DFT results

| crystal | space group | theory | result |
|---|---|---|---|
| Hf6FeTe2 | P-62m | r2SCAN meta-GGA | V/N 20.4 A^3/atom |
| Sn5Sb4Se | I4/mmm | r2SCAN+rVV10 | single-crystal elastic constant C11 100 GPa; single-crystal elastic constant C12 60.8 GPa; single-crystal elastic constant C13 21.2 GPa; single-crystal elastic constant C33 134 GPa; single-crystal elastic constant C44 17.9 GPa; single-crystal elastic constant C66 56.3 GPa |
| RbKUS4 | Cmcm | r2SCAN+rVV10 | CBM effective mass 2.30 m0 |
| PuNi3-type ThFe3 | - | r2SCAN meta-GGA | plasma frequency 2.92 eV; vF,rms 2.43 ×10⁵ m/s; figure of merit ρ0λ 15.9 ×10⁻¹⁶ Ω m²; ωp,min 2.84 eV; ħω_p (max) 3.06 eV; ρλ along the most favorable axis 15.4 ×10⁻¹⁶ Ω m² |
| Ba2BiCl | R-3m | r2SCAN+rVV10 | occupation n_5p per Ba atom 6.0; normalized first moment of the occupied Ba 5p projected density of states about the VBM -13.53 eV; occupation n_6s per Bi atom 1.8; normalized first moment of the occupied Bi 6s projected density of states about the VBM -9.08 eV; occupation n_6p per Bi atom 5.0; normalized first moment of the occupied Bi 6p projected density of states about the VBM -0.57 eV |
| Li6NBr3 | P21/c | r2SCAN meta-GGA | main component Vzz of the EFG tensor at N -0.86 ×10²¹ V/m²; EFG asymmetry parameter η at the N site 0.70; N quadrupolar coupling constant CQ (absolute value) 0.424 MHz; highest N NQR frequency 0.392 MHz |
| HfNi2P2 | P-3m1 | r2SCAN meta-GGA | N(EF) including spin-orbit coupling 0.51 per eV per atom; cohesive energy Ec including the spin-orbit interaction 5.32 eV atom⁻¹ |
| C13H11N3O7 | P21 | r2SCAN+rVV10 | avg. Bader charge (C) 0.25 e; avg. Bader charge (H) 0.27 e; avg. Bader charge (O) -0.81 e; avg. Bader charge (N) -0.15 e |